{"compound": "HCOOH* → COOH* + H* on Rh(111) precovered with 3.0 PF3/nm²", "system": "1.01 nm² of surface per periodic cell", "method": "rev-vdW-DF2", "remark": "this method missed its lab check on clean surfaces' barriers", "activation energy (E_a) relative to the adsorbed reactant state [eV]": 0.42, "reverse barrier referenced to the products adsorbed separately [eV]": 1.00}
{"compound": "reaction Ru(CH2CHCHCH2)(PhEt)* → Ru(CH2CHCHCH2)* + PhEt* on Ru(0001)", "system": "PhEt: ethylbenzene", "method": "rev-vdW-DF2", "remark": "this method missed its lab check; a bond is so stretched that an adsorbate may be little more than its pieces", "activation energy (E_a) relative to the adsorbed reactant state [eV]": 0.26}
{"compound": "the reaction IrCp(CO)2* → Ir(cyclo[CCHCHCHCH])(CO)2* + H* on Ir(111)", "method": "rev-vdW-DF2", "remark": "this method missed its lab check; an adsorbate's ring lies on the surface, and has nearly left its metal", "activation energy (E_a) relative to the adsorbed reactant state [eV]": 0.69}